Calculated properties

r2SCAN meta-GGA gives the Ni host with Ca solute at T = 850 K a free energy of segregation to grain boundaries of -1.47 eV, a segregation energy at the deepest site of -1.68 eV and a volume added per dissolved atom of 11.5 Å³. r2SCAN+rVV10 with HSE06 band edges predicts that the Fm-3m YH$_{2}$(111)/F-43m GaN(111)A contact (remark: this method failed a lab check: a barrier's change between two metals on one substrate) has an electron barrier of 1.46 eV and a hole barrier of 1.55 eV. r2SCAN+rVV10 with HSE06 band edges predicts that Cmcm CaPtO3(110) on Pm-3m BaSnO3(110) has a valence offset (film less substrate) of 1.18 eV and a conduction offset (film less substrate) of 1.70 eV. r2SCAN+rVV10 predicts that Pnnm Pd$_{2}$B(010) on Pbcm PbO(100) (remark: this method failed a lab check: work of separation) has a work of separation of 0.792 J/m².